Calculated properties

1. Co$_{4}$Fe$_{5}$ in I4/mmm, tetragonal: r²SCAN (remark: 60% if the elements aren't told apart) fraction of the Wulff shape covered by the predominant {hkl} family 37 %
2. SbSeY$_{2}$ in Pmmn, orthorhombic: r2SCAN+rVV10 (remark: 100% if the elements aren't told apart) fraction of the Wulff shape covered by the predominant {hkl} family 66 %